Simulation summary

HSE06 predicts that La1 Lu2 Zn1 in P4mm (remark: without LO-TO splitting) has a highest Γ-point phonon frequency of 132 cm-1.
r2SCAN gives Cu1 In1 Sb1 in P4/nmm an electronic density of states near the Fermi level (within about 0.2 eV) of 0.385 states/eV per atom, a Drude ħω_p (rms average over x, y and z) of 7.228 eV, a ρ0λ averaged over transport directions of 11.26 10⁻¹⁶ Ω m², an in-plane ρλ product of 10.56 10⁻¹⁶ Ω m² and a product of resistivity and electron mean free path along the c direction of 12.97 10⁻¹⁶ Ω m².